Calculated properties

crystal, space group, case, functional, remark, result
Zn2Ti6C, P-62m, -, GAM, -, average DOS within approximately ±0.2 eV of the Fermi level 1.252 states/eV per atom
CaBiS2Br, C2/m, +2% biaxial strain in the (010) plane, GW (G₀W₀@PBE), -, calculated band-gap energy 3.1 eV
AlNaS2, C2/c, -, HSE06, without LO-TO splitting, highest phonon wavenumber at q = 0 (without LO–TO splitting) 517 cm⁻¹
RhTi3Hf2, R-3m, -, SevenNet-l3i5 (machine-learned potential), -, lowest optical phonon frequency at Γ (imaginary shown as negative) 64.54 cm⁻¹
LaAu2Sn2, I4/mmm, -, MS0, -, calculated band-gap energy 0.0 eV
TiZrBa2N4, P4mm, "(001) biaxial strain, ε = +1.2%", PBEsol, -, calculated band-gap energy 0.7 eV
monoclinic Mo2HfO8, C2/c, "(001) biaxial strain, ε = +1%", HSE06, -, lowest optical phonon frequency at Γ (imaginary shown as negative) 66.02 cm⁻¹
HgSn2MgTe4, P2/m, -, r2SCAN, -, average DOS within approximately ±0.2 eV of the Fermi level 0.284 states/eV per atom; GH 16.76 GPa; isotropic Young's modulus in the Voigt–Reuss–Hill (VRH) scheme 44.85 GPa; Voigt-Reuss-Hill Poisson ratio ν_VRH 0.338; longitudinal sound velocity vl (polycrystalline) 3.185 km/s; aggregate shear-wave velocity VS 1.575 km/s